With r²SCAN+rVV10, we obtain for a single Au adatom on bare InAs(110) (remark: this method missed its lab check on barriers; the adatom is metastable, as it's lower once it enters or rearranges the surface; a lower route may have been missed; the saddle lies beneath the surface; the program warned about an electronic state) an activation energy for surface diffusion by hopping, second-lowest-barrier direction of 0.871 eV.

With r²SCAN with half a core hole, we obtain for an O atom (neighbours Ga at 1.90 Å (which has 5 O), In at 2.16 Å (5 O), In at 2.17 Å (6 O); 3.92 Å from the defect) at an O vacancy (charge 0; the missing O was bonded to 1 In and 2 Ga; nearest metals Ga at 1.4 Å, Ga at 1.7 Å, In at 2.3 Å, Ga at 3.5 Å and Zn at 3.6 Å) in amorphous multicomponent oxide with In, Ga and Zn cations in a mole ratio of 2:3:1 (broadening of 1 eV, energy axis shifted so the ZnO peak matches experiment) (remark: not checked against measurements; a learned potential made the glass) an oxygen K-edge photoabsorption cross section at peak 1 of 3 of 1.25 Mb, an O K-edge absorption cross section at the 2nd of 3 peaks of 0.88 Mb and an O K-edge XANES intensity at the top of peak 3 of 3 (as a cross section) of 0.66 Mb.

With r2SCAN, we obtain for a substitutional Mn impurity at the Hf site (Mn_Hf) in ordered Hf0.5Zr0.5O2 (P-1, no. 2) (chemically ordered alloy) a QTAIM charge of the Mn atom with the defect in the +2 charge state of 2.06 e, a QTAIM charge of the Mn atom with the defect in the +1 charge state of 2.02 e, a QTAIM charge of the Mn atom with the defect in the 0 charge state of 2.00 e, a QTAIM charge of the Mn atom with the defect in the -1 charge state of 1.84 e and a QTAIM charge of the Mn atom with the defect in the -2 charge state of 1.55 e.

With HSE06, we obtain for a substitutional As impurity at the Se site (As_Se) in rock-salt PbSe (remark: this method missed its lab check) a most positive stable charge state of 0.00 e and a lowest stable defect charge state of -1 e.

With RPBE, we obtain for a lone Ir adatom at a square-microfaceted A step on Os(0001) an E(step foot) − E(terrace) of -1.298 eV.

With DD-PBE0 on HSE06 geometries, we obtain for a substitutional Be impurity at the Ga site next to a substitutional Be impurity at the Ga site (Be_Ga–Be_Ga) in α-GaN (charge -1, spin 1/2, about Cs symmetry, nucleus: Ga with 4 N at 1.95 Å, 5.13 Å from the atom with the most spin) (remark: the isotropic part lacks core polarization) a gallium-69 contact hyperfine constant of 2.57 MHz and a b(⁶⁹Ga) (axial hf term, A∥ = a + 2b) of 1.40 MHz.

With r²SCAN+rVV10//rev-vdW-DF2, we obtain for Co(CO)4 adsorbed on a silicon-terminated CoSi2(111) slab precovered with 8.1 chlorine atoms per nm² (A = 1.12 nm²) (remark: the same calculation in rev-vdW-DF2 missed its lab check on clean surfaces; the surface itself rearranges) an E_ads (negative if bound) of -0.40 eV.

With TASK, we obtain for near-interface V_N, SiO2 on the polar faces of GaN (depth 1.3 Å in GaN, interface 1 = Ga-polar (0001) GaN meeting SiO2, 4 Ga nearest neighbours) (remark: one site in one model; the defect moves or rebonds away from this site; includes a wider rearrangement of the stack; a lower state of another sort isn't counted; not converged with the cell's size; the same calculation in HSE06 missed its lab check) an effective correlation energy U_eff at charge state +2 of -0.22 eV.